We ran r2SCAN on the orthorhombic Mn1 Na2 Se2(010) surface (Ibam) and found that its VBM depth below vacuum is 4.58 eV.

We ran r2SCAN on the (130) surface of LaIrIn2 (Cmcm) and found that its surface formation energy is 0.90 J/m².

We ran r2SCAN on tetragonal K1 Li1 Se1 (P4/nmm) (no spin) and found that its E$_{f}$ is -1.41 eV/atom.

We ran r2SCAN on the rhombohedral Cu6 Ge1(10$\bar{1}$4) surface (R$\bar{3}$m) and found that its surface formation energy is 1.42 J/m².

When the hexagonal Co1 Ga2 Zr6(21$\bar{3}$0) surface (P$\bar{6}$2m) is calculated with r2SCAN, the surface formation energy is 1.79 J/m².

When monoclinic Ga1 Ge2 Li5 O8 (P2$_{1}$) is calculated with HSE06, the calculated electronic band gap is 4.37 eV.

When tetragonal Rh2 Sn1 V1 (I4/mmm) is calculated with r2SCAN, the shear modulus of elasticity is 82 GPa and the E is 215 GPa.

We ran r2SCAN on bcc Cr (no spin) and found that its density is 7.63 g cm⁻³, its cohesive energy of the solid is 3.23 eV/atom and its DOS at E$_{F}$ is 0.585 per eV per atom. As measured, Cr (Im-3m) has a density of 7.19 g/cm³ (wrought metal) and a cohesive energy of 396.6 kJ/mol (298 K).